Simulation summary

Within r2SCAN, Sr2MnNi3As4 (P-4m2, #115) (remark: metallic, and in good metals electrons carry most of the heat) is found to have a K/G of 1.77, a longitudinal acoustic velocity of 4.85 km/s, a S-wave velocity VS of 2.75 km/s, a Debye-averaged speed of sound of 3.06 km/s, a Debye temperature of 348 K and a minimum phonon thermal conductivity of 0.84 W/m·K.
As measured, Mg2Ge (Fm-3m) has a Debye temperature of 363 K (300 K). antifluorite Mg2Ge (Fm-3m) was studied in r2SCAN, where its K/G equals 1.12, its longitudinal acoustic velocity equals 6.25 km/s, its S-wave velocity VS equals 3.99 km/s, its Debye-averaged speed of sound equals 4.38 km/s, its Debye temperature equals 469 K and its minimum phonon thermal conductivity equals 1.0 W/m·K.